Calculated properties

Crystal	System	Functional	Remark	Average ICOHP per intact N–Si backbond prior to modification, for raised surface N coordinated to 2 added H [eV]	Average ICOHP(N–Si) after modification over the back bonds that remain intact for a lifted surface N bound to 2 added H [eV]
reorganized amorphous Si<sub>3</sub>N<sub>4</sub> surface with NH<sub>2</sub> and NH terminations after HF adsorption to a coverage of 6.9 nm⁻²	1.16 nm² supercell	r²SCAN+rVV10	a rebuilt layer, which a real surface needn't reach; from a provisional projection; one patch of a glass that a learned potential made; the starting surface has a lower form	-7.25	-8.80